{"compound": "Li3Au", "space_group": "Fm-3m", "method": "WC", "density of states N(E) averaged over approximately EF ± 0.2 eV [states/eV per atom]": 0.327, "mean carrier speed at the Fermi energy [10⁵ m/s]": 7.265}
{"compound": "ZrTiGe", "space_group": "R3m", "method": "DFT (PBE)", "density of states N(E) averaged over approximately EF ± 0.2 eV [states/eV per atom]": 0.529, "mean carrier speed at the Fermi energy [10⁵ m/s]": 2.176}
{"compound": "delta-AuSn", "space_group": "P63/mmc", "system": "+0.8% biaxial strain in the (11-20) plane", "method": "DFT (PBE)", "density of states N(E) averaged over approximately EF ± 0.2 eV [states/eV per atom]": 0.331, "mean carrier speed at the Fermi energy [10⁵ m/s]": 11.41, "E(ε) − E(0) [meV per atom]": 0.870, "mean in-plane stress σ∥ (positive = tensile) [GPa]": 0.665}
{"compound": "TiMo", "space_group": "Pm-3m", "system": "cell parameters taken from TiRu", "method": "r2SCAN meta-GGA", "density of states N(E) averaged over approximately EF ± 0.2 eV [states/eV per atom]": 1.496, "mean carrier speed at the Fermi energy [10⁵ m/s]": 4.695, "direction-averaged ωp [eV]": 9.277, "directionally averaged resistivity–mean free path product [10⁻¹⁶ Ω m²]": 3.522}
{"compound": "Hf2Si", "space_group": "I4/mcm", "method": "DFT (PBEsol)", "density of states N(E) averaged over approximately EF ± 0.2 eV [states/eV per atom]": 0.411, "direction-averaged ωp [eV]": 3.622, "intraband plasma energy for polarisation parallel to the basal plane [eV]": 2.856, "intraband plasma frequency ωp (E ∥ c) [eV]": 4.801, "directionally averaged resistivity–mean free path product [10⁻¹⁶ Ω m²]": 18.54, "basal-plane ρλ [10⁻¹⁶ Ω m²]": 27.63}
{"compound": "rhombohedral Ni3Se2", "space_group": "R32", "method": "DFT (PBEsol)", "density of states N(E) averaged over approximately EF ± 0.2 eV [states/eV per atom]": 0.407, "VRH shear modulus G [GPa]": 53.43, "VRH Young's modulus [GPa]": 140.2, "elastic modulus C11 [GPa]": 208.4, "elastic modulus C12 [GPa]": 114.8, "elastic modulus C13 [GPa]": 69.20}
{"compound": "TaTiGe2Si2", "space_group": "F222", "system": "on the lattice of HfTiGe2Si2", "method": "DFT (PBE)", "density of states N(E) averaged over approximately EF ± 0.2 eV [states/eV per atom]": 0.342}
{"compound": "Ti2CS MAX phase", "system": "-1% (0001) biaxial strain", "method": "PW91", "density of states N(E) averaged over approximately EF ± 0.2 eV [states/eV per atom]": 0.251, "E(ε) − E(0) [meV per atom]": 2.958, "mean in-plane stress σ∥ (positive = tensile) [GPa]": -3.809}
{"compound": "TiRh3", "space_group": "Pm-3m", "system": "cell parameters taken from HfRh3", "method": "WC", "density of states N(E) averaged over approximately EF ± 0.2 eV [states/eV per atom]": 1.016, "mean carrier speed at the Fermi energy [10⁵ m/s]": 3.744}
{"compound": "Hf2TaC3", "space_group": "P-3m1", "method": "DFT (PBE)", "density of states N(E) averaged over approximately EF ± 0.2 eV [states/eV per atom]": 0.232}
{"compound": "Ge", "method": "DFT (PBE)", "remark": "doubtful", "density of states N(E) averaged over approximately EF ± 0.2 eV [states/eV per atom]": 0.026}
{"compound": "rock-salt ScAs", "space_group": "Fm-3m", "method": "r2SCAN meta-GGA", "density of states N(E) averaged over approximately EF ± 0.2 eV [states/eV per atom]": 0.108, "VRH shear modulus G [GPa]": 61.26, "VRH Young's modulus [GPa]": 150.4, "elastic modulus C11 [GPa]": 204.8, "elastic modulus C12 [GPa]": 35.49, "elastic modulus C44 [GPa]": 49.21}